argon–ruthenium neutral-atom pair in isolation, lowest electronic state found, relative to the separate atoms
functional: scalar-relativistic CCSD(T)
remark: not checked against measurements
potential energy of interaction with the atoms 1.3 Å apart: 32.23 eV
potential energy of interaction with the atoms 1.4 Å apart: 21.65 eV
potential energy of interaction with the atoms 1.5 Å apart: 14.60 eV
potential energy of interaction with the atoms 1.6 Å apart: 9.760 eV
potential energy of interaction with the atoms 1.8 Å apart: 4.312 eV
potential energy of interaction with the atoms 2 Å apart: 2.009 eV

adsorbate-free Ru(0001) against non-crystalline Si3N4 with 4.3 NH2 and 4.3 NH per square nanometre, initial uptake of tricarbonyl(2,3-dimethylbutadiene)ruthenium after the inhibitor (dimethylamino)trimethylsilane (100 Pa; a full layer wherever it stays), precursor at 10 Pa
functional: transition-state theory on rev-vdW-DF2//r²SCAN+rVV10 (no better than guessing on published processes)
remark: this method missed its lab check on sticking probabilities; first steps on ideal surfaces, not a film's selectivity; one patch of a glass that a learned potential made; the slab has a lower form; this approach missed its lab check on selectivity; uptake on Ru(0001) is rough
base-10 logarithm of the uptake rate on Ru(0001) relative to Si3N4 at 150 °C: -0.2
base-10 logarithm of the uptake rate on Ru(0001) relative to Si3N4 at 250 °C: -0.6
base-10 logarithm of the uptake rate on Ru(0001) relative to Si3N4 at 350 °C: -0.9

Si0.5Ge0.5(100)-(2×1):H (one H per dimer atom), etch step (*Ge)(*GeH)(*Si)Si(OH) + H2O(g) → (*Ge)(*Si)Si(OH)2 + *GeH2 (H2O breaking the Si-Ge dimer bond), at the Si that starts bonded to O at 1.66, Si at 2.36, Ge at 2.40 and Ge at 2.46 Å, whose 2.46 Å bond breaks, 1.22 nm² cell
functional: r²SCAN+rVV10
remark: one random arrangement of the alloy
barrier ZPE correction (referenced to the adsorbed initial state): -0.03 eV
ΔZPE (separated reactants → TS): 0.06 eV
zero-point contribution to the adsorption energy of the reactant: 0.09 eV
zero-point vibrational energy (ZPVE) contribution to the reaction energy from isolated reactants to product: 0.00 eV

a-SiC:H with 42 at.% H (modeled as Si40C44H60), reaction Si-Si + HCl → Si-Cl + H-Si of one molecule with one Si-Si bond, at one 2.39 Å bond picked as typical, with the attacked Si bonded to 1 H, 2 C and 1 Si, and the leaving Si to 2 C and 2 Si at angles of 95°, 115° and 130° to the bond, with the molecule beside it, before it reacts
functional: r²SCAN+rVV10
remark: the glass is a bond-switching model
Si(attacked)–Si(leaving) distance: 2.38 Å
Si–Cl distance (attacked atom to the molecule's Cl): 4.58 Å
Cl(molecule)–H(transferred) distance: 1.29 Å
distance of the transferred hydrogen atom from the leaving silicon atom: 5.43 Å

glassy Ga2O3, O atom (bonded to 3 Ga; 3.32 Å from the defect) at an O vacancy (charge +2; the missing O was bonded to 3 Ga; nearest metals Ga at 2.2 Å, Ga at 2.4 Å, Ga at 2.7 Å, Ga at 3.4 Å and Ga at 3.5 Å)
functional: HSE06 on r²SCAN geometries
remark: such values missed their lab check; a learned potential made the glass
C_Q (e²qQ/h) of ¹⁷O: 3.36 MHz

clean Ru(0001), C atom (bonded to 3 C, and to Ru of the surface) of intact adsorbed benzaldehyde, coverage 0.99 per nm²
functional: RPBE ΔSCF on r²SCAN+rVV10 geometries
remark: its lab check passed, but had no case like this
carbon 1s electron binding energy below the Fermi level after calibration against a single experimental peak: 284.73 eV

wurtzite GaN doped with 25% Sc on the cation sites, (0001) film at 0% biaxial strain, one quasi-random Ga36Sc12N48 cell, uniform polarization reversal through the layered hexagonal structure
functional: HSE06 on r²SCAN+rVV10 geometries
remark: not checked against measurements
energy barrier to polarisation reversal, ΔE_b: 392.1 meV per formula unit

initially bare AlN(10-10), after replacing 1.1 N per nm² by 3 Cl each, 0.93 nm² cell
functional: RPBE//r²SCAN+rVV10
change in vacuum level on surface modification, aligned to the potential in the slab interior: 1.38 eV

IGZO [P2/m, no. 10], platinum incorporated on the gallium sublattice (Pt_Ga), with its cations ordered, in its lowest form at each charge
functional: r²SCAN
remark: not checked against measurements
P_min (q = +1, E_F at VBM), lowest principal value of the elastic dipole tensor P_ij (P > 0 for expansion): 2.5 eV
intermediate principal double-force moment of the defect (elastic dipole, positive = expansive), charge +1, Fermi level at the top of the valence band: 9.3 eV
maximum eigenvalue of the elastic dipole tensor P_ij for q = +1 and E_F = E_VBM (positive = expansive): 11.8 eV

osmium monosilicide [Pm-3m, no. 221], 0.2 at.% excess Si
functional: r²SCAN + dilute-defect thermodynamics
remark: this method missed its lab check on diffusion in compounds; a lower path may exist; uses lower magnetic states in which it wasn't relaxed
total effective activation energy for diffusion by vacancy pairs (divacancies) at 300 °C, formation plus migration: 4.71 eV
effective activation energy for diffusion via the Os interstitial at 300 °C (formation + migration): 10.64 eV

cubic aluminum arsenide, erbium incorporated on the aluminum sublattice (Er_Al), in the growth that favours it most, with chemical potentials relative to the elements of -3.52 eV for Er and -1.25 eV for Al
functional: r²SCAN with HSE06 band edges
remark: the defect may not keep this charge in a larger cell; the guest's 4f shell is frozen; not checked against measurements
formation energy at the VBM for charge state -1: 4.68 eV

the gas-phase dissociation Li(OAc) → Li + OAc
functional: B2GP-PLYP-D3(BJ)//ωB97X-D3(BJ)
remark: not checked against measurements
0 K bond dissociation energy: 5.13 eV

bare Mo(110), MoO2Cl2 adsorbed on a full inhibitor layer of benzaldehyde (bound by benzaldehyde → C7H5O* + ½ H2; 2.0 per nm²), 1.54 nm² cell, gas at 10 Pa
functional: transition-state theory on r²SCAN+rVV10
remark: not checked against measurements; with estimated vibrations
base-10 logarithm of the equilibrium fractional coverage of the intact adsorbate at 400 °C, without reactions: 0.0

a-InGaZnO (In:Ga:Zn = 1:1:4), O atom (bonded to 4 Zn; 3.03 Å from the defect) at an O vacancy holding one H (charge -1; as H on metal; the missing O was bonded to 1 Ga and 2 Zn; nearest metals Ga at 1.9 Å, Zn at 2.0 Å, Zn at 2.5 Å, Zn at 3.5 Å and Zn at 3.6 Å)
functional: LAK on r²SCAN geometries
remark: such values missed their lab check; a learned potential made the glass; metals trap two of the electrons, and in HSE06 such forms are almost never as stable as charge +1; includes a lasting rearrangement of the glass
C_Q (e²qQ/h) of ¹⁷O: 1.14 MHz

gaseous VH(BH2O)Cl3
functional: ωB97X-D3(BJ)
total dipole moment: 1.35 D

polar Pca2₁ Hf0.5Zr0.5O2 containing Al on 12.5% of cation sites together with compensating O-site vacancies on 3.12% of O sites, stress-free, one quasi-random Hf14Zr14Al4O62 cell, single domain, axis 1 the long one and 3 along the polarization as counted from fluorite
functional: r²SCAN+rVV10
remark: not checked against measurements; the polar phase is strongly distorted; a more distorted form of the stress-free polar phase is lower; linear only in small strains
C44: 74 GPa
C55: 38 GPa
C66: 73 GPa